Calculated properties

According to ωB97M-V//ωB97X-D3(BJ), gaseous FeI2(CO)2⁺ (quartet, rearranged, cation of: dicarbonyldiiodoiron) (remark: spin-contaminated) has an electronic energy of the sextet state with respect to the quartet state of 0.16 eV.

According to B2GP-PLYP-D3(BJ)//ωB97X-D3(BJ), gaseous RuFCl⁺ (quartet, cation of: chlorofluororuthenium) has an electronic energy of the sextet state with respect to the quartet state of 0.07 eV.

At the r2SCAN-D4//ωB97X-D3(BJ) level, gaseous OsI (name: osmium monoiodide) (remark: an electronic state is unsure) shows an electronic energy of the sextet state with respect to the quartet state of 0.33 eV.

At the ωB97M-V//ωB97X-D3(BJ) level, gaseous FeCpCl⁺ (quartet, cation of: chloro(cyclopentadienyl)iron) (remark: a ground state's spin is unsure; spin-contaminated) shows an electronic energy of the sextet state with respect to the quartet state of 0.10 eV and a relative electronic energy of the doublet state (quartet = 0) of 0.37 eV.

According to ωB97M-V//ωB97X-D3(BJ), gaseous VBr⁻ (quartet, anion of: vanadium monobromide) (remark: a ground state's spin is unsure) has an electronic energy of the sextet state with respect to the quartet state of 0.30 eV.

At the ωB97M-V//ωB97X-D3(BJ) level, gaseous OsI4⁻ (quartet, anion of: osmium tetraiodide) shows an electronic energy of the sextet state with respect to the quartet state of 0.20 eV and a relative electronic energy of the doublet state (quartet = 0) of 0.29 eV.

At the r2SCAN-D4//ωB97X-D3(BJ) level, gaseous NbMe⁻ (quartet, anion of: methylniobium) (remark: a ground state's spin is unsure) shows an electronic energy of the sextet state with respect to the quartet state of -0.17 eV.

According to PBE0-D3(BJ)//ωB97X-D3(BJ), gaseous MoF(NH2)⁻ (quartet, anion of: amidofluoromolybdenum) (remark: a ground state's spin is unsure) has an electronic energy of the sextet state with respect to the quartet state of -0.04 eV.

According to r2SCAN-D4//ωB97X-D3(BJ), gaseous CoOF⁺ (quartet, cation of: fluorooxocobalt) (remark: a ground state's spin is unsure) has an electronic energy of the sextet state with respect to the quartet state of 0.19 eV.

At the PBE0-D3(BJ)//ωB97X-D3(BJ) level, gaseous OsCl (name: osmium monochloride) shows an electronic energy of the sextet state with respect to the quartet state of 0.13 eV.

At the PBE0-D3(BJ)//ωB97X-D3(BJ) level, gaseous WHF⁻ (quartet, anion of: fluorohydridotungsten) (remark: a ground state's spin is unsure) shows an electronic energy of the sextet state with respect to the quartet state of -0.09 eV.

At the ωB97M-V//ωB97X-D3(BJ) level, gaseous WCp (name: (cyclopentadienyl)tungsten) (remark: a ground state's spin is unsure; a structure keeps a stray imaginary mode) shows an electronic energy of the sextet state with respect to the quartet state of 0.01 eV.